DFT results

compound, system, method, remark, stable charge state at the VBM of 4H-SiC [e], stable defect charge in the n-type limit (E_F = E_CBM) of 4H-SiC [e]
Si on C's site near the interface of nitrided SiO2 on the polar faces of 4H-SiC, "5.8 Å into the 4H-SiC from interface 2, the C face, (000-1), of 4H-SiC against nitrided SiO2, at a site bonded to 4 Si", TASK, one site in one model; shallow levels aren't counted, 1, 0.00